We ran PET-OMAD-S (machine-learned potential) on Pd$_{2}$ScMg$_{2}$ in No. 12 and found that its shear modulus (Hill average) is 18.99 GPa, its Young's modulus (Hill average) is 53.14 GPa, its Poisson's ratio (Hill average) is 0.399, its longitudinal speed of sound in a polycrystal is 4.390 km/s, its transverse speed of sound in a polycrystal is 1.798 km/s and its elastic Debye temperature is 234.2 K.
When Ca$_{3}$BSbO$_{3}$ in No. 194 is calculated with PET-OMat-S (machine-learned potential), the shear modulus (Hill average) is 36.06 GPa, the Young's modulus (Hill average) is 89.66 GPa, the elastic constant C11 is 134.6 GPa, the elastic constant C12 is 42.16 GPa, the elastic constant C13 is 24.46 GPa and the elastic constant C33 is 88.27 GPa.
We ran PET-OMAD-S (machine-learned potential) on Al$_{5}$PSb$_{4}$ in No. 82 and found that its shear modulus (Hill average) is 29.91 GPa, its Young's modulus (Hill average) is 76.25 GPa, its elastic constant C11 is 89.96 GPa, its elastic constant C12 is 36.01 GPa, its elastic constant C13 is 42.95 GPa and its elastic constant C33 is 83.91 GPa.
When La2Au in P-3m1 is calculated with PET-OMat-S (machine-learned potential), the shear modulus (Hill average) is 10.79 GPa, the Young's modulus (Hill average) is 29.26 GPa, the elastic constant C11 is 45.44 GPa, the elastic constant C12 is 18.70 GPa, the elastic constant C13 is 29.26 GPa and the elastic constant C33 is 75.78 GPa.
When SiSn in No. 24 is calculated with PBEsol, the shear modulus (Hill average) is 36.92 GPa, the Young's modulus (Hill average) is 92.43 GPa, the Poisson's ratio (Hill average) is 0.252, the Vickers hardness (empirical estimate) is 5.576 GPa and the longitudinal speed of sound in a polycrystal is 4.927 km/s.
When NiRh$_{2}$Sc in No. 123 is calculated with PET-OMat-S (machine-learned potential), the shear modulus (Hill average) is 68.02 GPa, the Young's modulus (Hill average) is 178.8 GPa, the elastic constant C11 is 219.9 GPa, the elastic constant C12 is 119.5 GPa, the elastic constant C13 is 140.9 GPa and the elastic constant C33 is 200.5 GPa.
When TiZrN$_{2}$ in No. 187 is calculated with PET-OMAD-S (machine-learned potential), the shear modulus (Hill average) is 140.8 GPa, the Young's modulus (Hill average) is 351.6 GPa, the elastic constant C11 is 437.1 GPa, the elastic constant C12 is 146.5 GPa, the elastic constant C13 is 104.3 GPa and the elastic constant C33 is 510.7 GPa.
We ran HSE12s on Nb3MoRu2 in P4/mmm and found that its shear modulus (Hill average) is 116.2 GPa, its Young's modulus (Hill average) is 302.9 GPa, its elastic constant C11 is 471.8 GPa, its elastic constant C12 is 160.3 GPa, its elastic constant C13 is 148.1 GPa and its elastic constant C33 is 458.2 GPa.
We ran SevenNet-l3i5 (machine-learned potential) on LaYSn2 in Amm2 and found that its shear modulus (Hill average) is 19.99 GPa, its Young's modulus (Hill average) is 53.65 GPa, its Poisson's ratio (Hill average) is 0.342, its longitudinal speed of sound in a polycrystal is 3.605 km/s, its transverse speed of sound in a polycrystal is 1.766 km/s and its elastic Debye temperature is 189.8 K.
When Ta4AgPd5 in Cmmm is calculated with PET-OMat-S (machine-learned potential), the shear modulus (Hill average) is 51.47 GPa, the Young's modulus (Hill average) is 140.4 GPa, the Poisson's ratio (Hill average) is 0.364, the longitudinal speed of sound in a polycrystal is 4.175 km/s, the transverse speed of sound in a polycrystal is 1.931 km/s and the elastic Debye temperature is 254.8 K.
When AlIn$_{3}$O$_{6}$ in No. 187 is calculated with PBEsol, the shear modulus (Hill average) is 62.32 GPa, the Young's modulus (Hill average) is 167.1 GPa, the elastic constant C11 is 261.1 GPa, the elastic constant C12 is 165.8 GPa and the elastic constant C13 is 117.1 GPa.
When AlIn$_{2}$YN$_{4}$ in No. 82 is calculated with r²SCAN, the shear modulus (Hill average) is 52.95 GPa, the Young's modulus (Hill average) is 141.8 GPa, the elastic constant C11 is 186.8 GPa, the elastic constant C12 is 124.2 GPa and the elastic constant C13 is 126.8 GPa.
When SrGeSSe in P4/mmm is calculated with PET-MAD-S 1.6 (machine-learned potential), the shear modulus (Hill average) is 34.33 GPa, the Young's modulus (Hill average) is 85.88 GPa, the elastic constant C11 is 97.63 GPa, the elastic constant C12 is 52.19 GPa, the elastic constant C13 is 18.35 GPa and the elastic constant C33 is 143.9 GPa.
When Ga$_{2}$Rb$_{2}$SiGe in No. 187 is calculated with MACE-MPA-0 (machine-learned potential), the shear modulus (Hill average) is 20.51 GPa, the Young's modulus (Hill average) is 50.58 GPa, the elastic constant C11 is 82.82 GPa, the elastic constant C12 is 27.69 GPa, the elastic constant C13 is 10.80 GPa and the elastic constant C33 is 42.00 GPa.
We ran MACE-MPA-0 (machine-learned potential) on Al$_{2}$Hg$_{2}$Sr in No. 139 and found that its shear modulus (Hill average) is 17.61 GPa, its Young's modulus (Hill average) is 47.53 GPa, its elastic constant C11 is 69.48 GPa, its elastic constant C12 is 36.60 GPa, its elastic constant C13 is 45.65 GPa and its elastic constant C33 is 85.37 GPa.
We ran PET-MAD-S 1.6 (machine-learned potential) on Cd3SnS2Se2 in Cmmm and found that its shear modulus (Hill average) is 29.03 GPa, its Young's modulus (Hill average) is 75.69 GPa, its Poisson's ratio (Hill average) is 0.304, its longitudinal speed of sound in a polycrystal is 4.068 km/s, its transverse speed of sound in a polycrystal is 2.160 km/s and its elastic Debye temperature is 254.1 K.
When SrIrCoB2 in I-4m2 is calculated with HSE12s, the shear modulus (Hill average) is 73.25 GPa, the Young's modulus (Hill average) is 178.1 GPa, the elastic constant C11 is 334.3 GPa, the elastic constant C12 is 45.19 GPa, the elastic constant C13 is 25.55 GPa and the elastic constant C33 is 149.7 GPa.
When VNb$_{3}$Si$_{2}$C$_{2}$ in No. 156 is calculated with SevenNet-0 (machine-learned potential), the shear modulus (Hill average) is 56.68 GPa, the Young's modulus (Hill average) is 154.6 GPa, the elastic constant C11 is 252.1 GPa, the elastic constant C12 is 152.9 GPa, the elastic constant C13 is 165.9 GPa and the elastic constant C33 is 223.3 GPa.
We ran PBEsol on BaBiBO4 in C2/m and found that its shear modulus (Hill average) is 26.72 GPa, its Young's modulus (Hill average) is 68.51 GPa, its Poisson's ratio (Hill average) is 0.282, its longitudinal speed of sound in a polycrystal is 3.649 km/s and its transverse speed of sound in a polycrystal is 2.011 km/s.
When AlMgNS in No. 123 is calculated with PBEsol, the shear modulus (Hill average) is 103.7 GPa, the Young's modulus (Hill average) is 244.8 GPa, the elastic constant C11 is 290.2 GPa, the elastic constant C12 is 45.59 GPa and the elastic constant C13 is 60.20 GPa.
When AgRbS in No. 194 is calculated with PET-OMAD-S (machine-learned potential), the shear modulus (Hill average) is 20.01 GPa, the Young's modulus (Hill average) is 50.65 GPa, the elastic constant C11 is 85.48 GPa, the elastic constant C12 is 39.73 GPa, the elastic constant C13 is 14.64 GPa and the elastic constant C33 is 43.86 GPa.
When HgS in Pmmn is calculated with PBEsol, the shear modulus (Hill average) is 9.73 GPa, the Young's modulus (Hill average) is 27.14 GPa, the Poisson's ratio (Hill average) is 0.394, the longitudinal speed of sound in a polycrystal is 2.844 km/s, the transverse speed of sound in a polycrystal is 1.188 km/s and the elastic Debye temperature is 131.7 K. Experimentally, HgS (cinnabar, P3121) has a longitudinal speed of sound of 2.4 km/s and a transverse speed of sound of 1.27 km/s. Experimentally, HgS (phase not stated) has a Debye temperature of 152 K (calorimetric, extrapolated to 0 K).
When Ca$_{3}$SrN$_{2}$F$_{2}$ in No. 166 is calculated with PET-MAD-S 1.6 (machine-learned potential), the shear modulus (Hill average) is 46.36 GPa, the Young's modulus (Hill average) is 113.4 GPa, the highest zone-centre vibration of the computed cell is 511.3 cm⁻¹, the energy of mixing from Sr2NF and Ca2NF in the Fd-3m structure is 24.06 meV/atom, the Poisson's ratio (Hill average) is 0.223 and the longitudinal speed of sound in a polycrystal is 6.127 km/s.
We ran PET-OMAD-S (machine-learned potential) on ZnCaGe in No. 129 and found that its shear modulus (Hill average) is 36.82 GPa, its Young's modulus (Hill average) is 91.14 GPa, its elastic constant C11 is 106.8 GPa, its elastic constant C12 is 28.10 GPa, its elastic constant C13 is 39.35 GPa and its elastic constant C33 is 93.92 GPa.